{"compound": "FrAg₂CuTe₂", "space_group": "C2/m, monoclinic", "method": "DFT (r2SCAN)", "electron effective mass [electron masses]": 0.41}
{"compound": "CsH2N", "system": "(110) film, about 10 Å thick (on the ordered crystal's own axes)", "method": "DFT (PBEsol)", "lattice constant a [Å]": 6.551, "lattice constant b [Å]": 6.617, "height between the outermost atoms [Å]": 8.584}
{"compound": "Sr₂AlGeAs", "space_group": "P1̄, triclinic", "system": "Ge-site Si (SiGe), 1-in-6 replacement", "method": "DFT (PBEsol)", "substitution energy [eV]": 0.43}
{"compound": "MgPd₃O₆", "space_group": "Cmmm, orthorhombic", "system": "Pd-site Cu (CuPd) (6-fold site), 1-in-12 replacement", "method": "r2SCAN+D3(BJ)-ATM", "remark": "doubtful: the moment doesn't fit the electron count, so bands are partly filled on this k-mesh", "net spin moment of the cell [μB]": 1.5, "largest spin moment on one atom [μB]": 0.926}
{"compound": "CdZn3S2Se2", "space_group": "R3m", "system": "In substituting for Zn (next to 4 S), 1 in 12", "method": "DFT (r2SCAN)", "lattice constant a [Å]": 4.035, "lattice constant c [Å]": 39.44, "mean distance from the doped site to its 4 nearest neighbours [Å]": 2.598, "change in volume per atom [%]": 2.757}
{"compound": "Zr₄Al", "space_group": "I4/m, tetragonal", "system": "(1 1 0) face, thickness t = 19.8 Å", "method": "DFT-LDA", "work function [eV]": 2.88}
{"compound": "IrCoGe₂", "space_group": "Fm3̄m, cubic", "system": "(1 1 0) face, thickness t = 6.3 Å", "method": "DFT-LDA", "density of states within about 0.2 eV of the Fermi level [states/eV per atom]": 0.821, "spin polarisation near the Fermi level [%]": -3.52, "largest spin moment on one atom [μB]": 0.286}
{"compound": "BaMg2MnSe4", "space_group": "P21/m", "system": "neutral Ba vacancy, 32-atom cell, from the pure elements", "method": "DFT (r2SCAN)", "remark": "doubtful: it includes the strain energy of another functional's geometry", "formation energy [eV]": 5.85}
{"compound": "Zr₃AuC", "space_group": "Cmcm, orthorhombic", "system": "(1 1 0) face, thickness t = 12.9 Å", "method": "DFT (PBEsol)", "work function [eV]": 3.15}
{"compound": "GaP", "space_group": "R3̄m, rhombohedral", "system": "neutral H interstitial (Hᵢ), calculated in a cell of 28 atoms", "method": "PBEsol+D3(BJ)", "calculated widest gap near the Fermi level [eV]": 0.597, "calculated gap between filled and empty levels [eV]": 0.000, "experimental value": "undoped GaP (phase not stated): band gap = 2.3 eV (indirect, approximate)"}
{"compound": "IrGe₄", "space_group": "P3₁21, trigonal", "system": "Ir-site Mg (MgIr), 1-in-6 replacement", "method": "rev-vdW-DF2", "remark": "doubtful: it includes the strain energy of another functional's geometry", "substitution energy [eV]": 2.10}
{"compound": "HfFePdAl", "space_group": "I4̄m2, tetragonal", "system": "Al-site Pb (PbAl), 1-in-8 replacement", "method": "MS1", "density of states within about 0.4 eV of the Fermi level [states/eV per atom]": 0.424, "net spin moment of the cell [μB]": 0.000, "largest spin moment on one atom [μB]": 1.622}
{"compound": "hexagonal GeSb₄Te₇", "space_group": "P3̄m1, trigonal", "system": "Sb-site W (WSb) (site 2 of 2), 1-in-16 replacement", "method": "r2SCAN+rVV10", "substitution energy [eV]": 1.49}
{"compound": "HfMnAu₄", "space_group": "P4/mmm, tetragonal", "system": "(1 1 0) face, thickness t = 9.8 Å", "method": "SevenNet-0 (machine-learned potential)", "surface energy [J/m²]": 0.84}
{"compound": "Ag₄BiSb", "space_group": "F4̄3m, cubic", "system": "neutral Bi on the Sb site (BiSb), calculated in a cell of 48 atoms", "method": "r2SCAN+rVV10", "remark": "doubtful", "density of states within about 0.4 eV of the Fermi level [states/eV per atom]": 0.390}
{"compound": "YIrAsO", "space_group": "P4/nmm, tetragonal", "system": "Ir-site Pt (PtIr), 1-in-8 replacement", "method": "r2SCAN+D3(BJ)-ATM+SOC", "density of states within about 0.4 eV of the Fermi level [states/eV per atom]": 0.317}